| Formula | Space group | Case | Theory | Result |
|---|---|---|---|---|
| WTa2HfC4 | R3m, No. 160 | Ta-site Zr (ZrTa) (site 3 of 4), 25% Zr | HSE06 | near-Fermi-level density of states (DOS, window half-width ≈ 0.4 eV) 0.232 states/eV per atom |
| (11-20)-oriented In2Sc2S surface | R-3m, No. 166 | 3.5 Å film | HSE06 | WF 3.72 eV |